r2SCAN predicts that monoclinic Na2MgRhO4 (space group P2/m, monoclinic) has an imaginary part of the interband dielectric function at 0.5 eV of 4.9, an imaginary part of the interband dielectric function at 0.75 eV of 0.97, an imaginary part of the interband dielectric function at 1 eV of 0.29, an imaginary part of the interband dielectric function at 1.25 eV of 0.27, an imaginary part of the interband dielectric function at 1.5 eV of 1.8 and an imaginary part of the interband dielectric function at 2 eV of 2.0.
r2SCAN predicts that orthorhombic PtCuZn2 (space group Pmmn, orthorhombic) has an imaginary part of the interband dielectric function at 3 eV of 7.6 and an imaginary part of the interband dielectric function at 5 eV of 7.4.